Simulation summary

When Zn3SSeTe (space group P3m1, #156) (-0.75% biaxial strain in the (0001) plane) is calculated with Stillinger-Weber (force field), the cell volume per atom is 23.7 Å^3/atom.
We ran rev-vdW-DF2 on B2NP (space group P-6m2, #187) and found that its cell volume per atom is 12.3 Å^3/atom.